First-principles data

Mn substituting for Ir at the Σ3 (111)[1-10] symmetric tilt grain boundary in IrAl with the CsCl structure (areal solute density 1/0.62 nm⁻²) was studied in DFT (r2SCAN) (remark: not checked against measurements), where its minimum segregation energy over all sites, relative to a substitutional site in bulk IrAl (negative if bound) equals 0.05 eV.